Compound & System & Theory & Remark & IE of occupied level 24, numbered from the top with degenerate levels merged [eV] \\
\hline
gaseous GeCl2(thf) & name: dichloro(tetrahydrofuran)germanium & G0W0@ωB97X-D3(BJ)//ωB97X-D3(BJ) & not checked against measurements & 33.0 \\
gaseous BCl2(NiPr2) & name: dichloro(diisopropylamino)borane & G0W0@ωB97X-D3(BJ)//ωB97X-D3(BJ) & not checked against measurements & 28.6 \\